Calculated properties

- CdF2, sheet, +2% biaxial strain in its plane: r2SCAN meta-GGA electron effective mass 0.54 m_e
- In2GaAlO6 in Cm: DFT-LDA electron effective mass 0.22 m_e
- Y6GaAlN8 in P3m1: DFT (PBE) electron effective mass 0.39 m_e
- Li4Br3Cl in Pm-3m: revPBE electron effective mass 0.38 m_e
- Li3PSeS3 in Ama2: DFT-LDA (remark: doubtful) electron effective mass 1.02 m_e
- SnCdO2 in Aem2: GLLB-SC electron effective mass 0.98 m_e
- BaHgGeSe4 in Ama2, applied [001]–[010] shear of +1.8%: LAK electron effective mass 0.47 m_e
- In2Al2S5O in C2, ε = +2% along [100], all other strain components zero: DFT (PBE) electron effective mass 0.13 m_e
- cubic STO: DFT-LDA electron effective mass 0.55 m_e; vs experiment: electron mass 1.3 m_e (density-of-states, degenerate n-type, Schottky barrier tunnelling)
- MgLa2O4 in I4/mmm, +0.8% biaxial strain in the (001) plane: DFT (PBE) electron effective mass 0.64 m_e
- ThTi2O6 in C2/m, +1% uniaxial strain along [001]: DFT (PBEsol) (remark: doubtful) electron effective mass 1.67 m_e
- GaSbTe3 in Cc: DFT (PBE) electron effective mass 0.58 m_e